Calculated properties

crystal	space group	system	theory	result
Co1 Ga1 La2 O6	R-3, rhombohedral	at 600 K	r2SCAN+U	50% thermal conductivity accumulation frequency 99 cm-1; 90% thermal conductivity accumulation frequency 390 cm-1
orthorhombic perovskite neodymium cobaltite	-	-	r2SCAN+U	Fröhlich coupling constant α for holes 2.58; stabilisation energy of the hole polaron 168 meV; hole effective mass including the polaron correction 6.3 mₑ; average LO phonon energy 63 meV
MgSiO3 post-perovskite	Cmcm	at 600 K	DFT-r2SCAN	intragrain lattice thermal conductivity along a for a grain size of 100 nm 12 W m-1 K-1; lattice thermal conductivity along the b axis within a single 100 nm grain 3.8 W m-1 K-1; lattice thermal conductivity along the c axis within a single 100 nm grain 7.8 W m-1 K-1
Ta8 W1	I4/mmm, tetragonal	-	DFT-r2SCAN	total DOS at the Fermi energy calculated with SOC 1.12 per eV per atom; binding energy per atom relative to free atoms (SOC included) 7.54 eV atom⁻¹